Compound  Symmetry  Theory  Result
NpCsGeI6  C2  r2SCAN+U  unsigned on-site spin magnetic moment (Np, w/ SOC) 3.74 μ_B; total spin magnetic moment with spin-orbit coupling 3.89 μB per formula unit
V3Mg2Cu2KO12  C2/c  r2SCAN+U  highest spin moment in any atom-centred sphere 0.74 μ_B
Ca4Sb6O19  I23  r2SCAN meta-GGA  minimum antimony–oxygen bond distance d_min 1.95 Å; minimum calcium–oxygen bond distance d_min 2.25 Å
Fe2Nd5B6  R-3m  r2SCAN meta-GGA  largest local spin moment inside an atomic sphere, neglecting 4f moments 1.73 μ_B